DFT results

## trigonal BaGeIrO6 (11-24) in P-31c
DFT (r2SCAN) results
specific surface energy: 0.62 J m⁻²

## triclinic Sr2Cu2Tc2O7 in P1
r²SCAN+U results
B0: 166 GPa